Calculated properties

[transition-state theory on r2SCAN+rVV10] amorphous SiO2 with 4.1 OH per nm², SiH3(NSi2H6) adsorbed, 1.45 nm² cell (remark: not checked against measurements; one patch of a glass that a learned potential made; the slab has a lower form): Arrhenius desorption activation energy of the intact molecule at 250 °C = 0.57 eV, log10(A_des / s⁻¹) for molecular desorption at 250 °C = 17.4, lg(k_des/s⁻¹), molecular desorption, T = 150 °C = 10.5, lg(k_des/s⁻¹), molecular desorption, T = 250 °C = 11.8, lg(k_des/s⁻¹), molecular desorption, T = 350 °C = 12.7